Calculated properties

optB88-vdW//rev-vdW-DF2 run on the reaction SiH3Cl* → SiH3* + Cl* on Si-terminated NiSi2(111) precovered with 9.5 Cl per nm², 1.15 nm² cell (remark: the same calculation in rev-vdW-DF2 missed its lab check on clean surfaces' barriers; the surface itself rearranges; the layer rearranges into a higher form than its reference, and a lower one may exist) finished: activation barrier from the adsorbed reactant = 2.99 eV, reverse activation barrier from the separately adsorbed products = 1.79 eV, energy of the transition state relative to the gas-phase reactant = 2.65 eV
ωB97M-V//ωB97X-D3(BJ) run on the gas-phase dissociative electron attachment e⁻ + Si(OMe)3(Me-amd) → Si(OMe)2(Me-amd)⁻ (rearranged) + OCH3, Me-amd: N,N'-dimethylacetamidinato (remark: not checked against measurements) finished: thermochemical threshold energy at 0 K = 3.82 eV
r²SCAN+rVV10 run on non-crystalline Si₃N₄ with areal densities of 4.3 fluorine atoms/nm² and 4.3 NH groups/nm², etch step H(g) → H (on the site's neighbour N), with the surface's Si-N parted (the first reaction of H• near the Si-N back bond of (*N)2SiF2; once the site has reacted with 1 HF), near the site: one N that starts bonded to Si at 1.72, Si at 1.74 and Si at 1.77 Å, 1.16 nm² cell (remark: its edge-sharing tetrahedra may be unusually reactive; one patch of a glass that a learned potential made; one site of one small amorphous model; the surface is metastable, as it has a lower form) finished: zero-point correction to the reaction energy (from the separated reactants to the product) = 0.27 eV
RPBE//rev-vdW-DF2 run on the reaction Al(CH3)3* → Al(CH3)2* + CH3* on Al-terminated RuAl(100) precovered with 1.9 dmbd per nm², 1.61 nm² cell, dmbd: 2,3-dimethylbutadiene finished: activation barrier from the adsorbed reactant = 1.09 eV, energy of the transition state relative to the gas-phase reactant = 1.13 eV
r²SCAN run on BP (space group F-43m), in tension along [110], other stresses relaxed (remark: past the first instability in r2SCAN) finished: volume change (at 22.5% tensile strain) = 15.6 %, volume change (at 25% tensile strain) = 16.8 %, volume change (at 27.5% tensile strain) = 18.0 %, volume change (at 30% tensile strain) = 18.9 %, volume change (at 32.5% tensile strain) = 19.8 %
r²SCAN on r²SCAN+rVV10 geometries run on a-HfO₂ with OH coverage of 6.7 nm⁻², S atom (bonded to O of the surface) of adsorbed atomic S, adsorption density 0.84 nm⁻² (remark: one small patch, and a learned potential made the glass; a bond of the surface opens) finished: Bader charge of S (ground state) = -0.22 e, Bader charge of S (with the core hole, counting its charge) = 0.09 e, adsorbate's gain of Bader electrons with the core hole (which overstates the charge transfer) = 0.69
r²SCAN molecular dynamics run on 1L MoS₂ with 1.4 F_S substitutions per nm², recoil ejection of F from the surface, 1.40 nm² slab at 0 K, F launched along the outward normal from 0.27 Å below the top atom, 3 bonds to substrate Mo (remark: not checked against measurements) finished: outward kinetic energy left to the F once it has escaped (estimated after a recoil of 6.652 eV) = 1.88 eV
r²SCAN run on regular Si atom (as a self-trapping site) near the interface of La-doped HfO2/SiO2 on Si(001), 1.6 Å into the amorphous SiO2 from interface 2, the first interface of SiO2 with HfO2, at a site bonded to 4 O (remark: one site in one model; shallow levels aren't counted) finished: stable charge across the gap of Si = 0.00 e
r²SCAN run on wurtzite BeO (space group P63mc), F on O's site next to a vacancy of O, charge -1 (remark: leaves out electrons in basins with no nucleus) finished: Bader charge of Be (one atom 4.2 Å from the defect's centre) = 1.72 e
r²SCAN run on As dangling bond (backed by one Al, one Ga and one In) near the interface of Al₂O₃ on As-terminated In₀.₅Ga₀.₅As(001), 1.1 Å into the In0.5Ga0.5As from interface 1, the upper As-terminated (001) face of In0.5Ga0.5As against Al2O3, total charge 0, reaction: As-H + H′2 → As-H′ + HH′ (remark: one path at one site in one model; an end point may not be fully relaxed; the path dips below its end; not checked against measurements) finished: reaction energy (final less initial state) = 0.00 eV
r²SCAN+rVV10 run on a-InGaZnO₄ surface at a coverage of 6.9 OH/nm², band of the Al-O stretch of OH bonded to Al, Ga and In (mixed with the Ga-O stretch of O bonded to Al, Ga and In; 2 modes per cell) at the reacting site after the step O-H* + O-AlMe2* → (O)2AlMe* + CH4 (earlier: AlMe3 monomer binds at O-H and loses Me as CH4), cell covering 1.2 square nanometres (remark: such values missed their lab check in r2SCAN+rVV10; one small patch, and a learned potential made the glass; noisy force constants; the product may have lower forms) finished: harmonic wavenumber of the band's lowest mode = 591 cm-1, harmonic wavenumber of the band's highest mode = 605 cm-1
r²SCAN run on lateral P transport along the coincidence interface of the (111) face of Cu with the Si-terminated (111) face of 3C-SiC, 13:9 coincidence cell, rotation angle 13.9°, SiC strained by -1.4% and -1.4% (remark: this method missed its lab check; an idealized interface; may depend on the cell's width) finished: migration barrier of the P interstitial or interstitialcy (along [-101]) = 0.73 eV, migration barrier of the P interstitial or interstitialcy (along [1-21]) = 0.73 eV